Calculated properties

otherwise H-covered Si(001)-2×1, with its top two layers of Ge, reaction B2H6(g) → BH3* + BH3(g) (dissociative adsorption) at the two atoms of one dimer (bare Ge and bare Ge), surface supercell of 2.36 nm² by r2SCAN+rVV10 => bond distance of the new B-Ge bond in the product state 2.30 Å
otherwise Cl-covered Ge(001)-2×1, reaction BH3(g) → BH2* + H* (dissociative adsorption) at the two atoms of one dimer (bare Ge and bare Ge), 2.56 nm² cell by r2SCAN+rVV10 (remark: other bonds change too) => bond distance of the new B-Ge bond in the product state 1.99 Å, bond distance of the new H-Ge bond in the product state 1.54 Å